{"compound": "CInNi", "space_group": "P3, No. 143", "method": "r2SCAN", "calculated density [g/cm3]": 7.28, "formation energy ΔE_cp relative to the most competing phases [meV/atom]": 93, "atomization energy per atom [eV atom⁻¹]": 4.94, "DOS at E_F [per eV per atom]": 0.31}
{"compound": "AgO2Pt2", "space_group": "Imma, No. 74", "method": "r2SCAN", "calculated density [g/cm3]": 12.15, "atomization energy per atom [eV atom⁻¹]": 4.34, "DOS at E_F [per eV per atom]": 0.378}
{"compound": "CrHfNSe2", "space_group": "P2_1/m, No. 11", "method": "r2SCAN+rVV10", "calculated band-gap energy [eV]": 0.59}
{"compound": "Sr2Y2CP2", "space_group": "P4/mmm", "method": "r2SCAN", "calculated density [g/cm3]": 3.52, "formation energy ΔE_cp relative to the most competing phases [meV/atom]": 26, "atomization energy per atom [eV atom⁻¹]": 4.85, "DOS at E_F [per eV per atom]": 0.16}